crystal, symmetry, theory, remark, bulk modulus K [GPa]
AlAs5GaIn2Sb, Cm, MACE-MPA-0 (machine-learned potential), doubtful: the cell is unstable against strain in DFT, 49
BaRhSbO6, P312, SevenNet-0+D3(BJ) (machine-learned potential), -, 85
ordered AlP0.6As0.4, C2, GGA-PBEsol, -, 81
Al2Cu2SSe3, C2, rVV10+U, -, 64
CuGaSn, F-43m, r²SCAN, -, 78
SrZn2CdGa, I4mm, GGA-PBEsol, -, 55
Hf2TiInC, P4/mmm, GGA-PBEsol, -, 156
ScZn2NiB, P4/mmm, GGA-PBEsol, -, 129
CN3Ti4, Pmmm, HSE, -, 304
ClSbSr2, R-3m, AM05, -, 27
BaB2ZrS3O3, P1, GGA-PBEsol, -, 57
SbTiZn2, P4/mmm, GGA-PBEsol, -, 97
CsRbGeF4Br2, I-4m2, HSE12s, -, 13
half-Heusler GeHfPt, -, PET-OMat-S (machine-learned potential), -, 149
BrCu2I5Te, P1, PET-OMat-S+D3(BJ) (machine-learned potential), -, 18
AcK2SbTe4, P2/m, GGA-PBEsol, -, 26